## Mn₂NBr (R3̄m)
DFT (r2SCAN) results
remark: not the ground state; doubtful
mean atomic volume: 15.9 Å³ per atom

## GaIn₂BAs₄ (I4̄), +2% biaxial strain in the (100) plane
mBJ results
conduction-band effective mass: 0.08 m_0